Q: What does transition-state theory on rev-vdW-DF2//r2SCAN+rVV10 give for the etch step (*O)2SiF2 + ClF3(g) → (*O)SiF3 + *OClF2 (ClF3 breaking the Si-O back bond) on amorphous SiO2 with 4.1 F per nm² (at the Si that starts bonded to F at 1.56, F at 1.58, O at 1.60 and O at 1.61 Å, whose 1.61 Å bond breaks, 1.45 nm² cell) (remark: r2SCAN+rVV10 missed its lab check on barriers; a lower path may exist; one patch of a glass that a learned potential made; one site of one small amorphous model; the surface is metastable, as it has a lower form)?
A: The log10(r/s⁻¹) for barrier crossing per vacant site from the gas at 1 Torr and 25 °C is -6.5, the log10(r/s⁻¹) for barrier crossing per vacant site from the gas at 1 Torr and 250 °C is -3.5, the log10(r/s⁻¹) for barrier crossing per vacant site from the gas at 1 Torr and 600 °C is -1.7, the log₁₀ of the surface reaction rate constant k (s⁻¹) from the adsorbed state at 25 °C is -1.5, the log₁₀ of the surface reaction rate constant k (s⁻¹) from the adsorbed state at 250 °C is 4.2 and the log₁₀ of the surface reaction rate constant k (s⁻¹) from the adsorbed state at 600 °C is 7.2.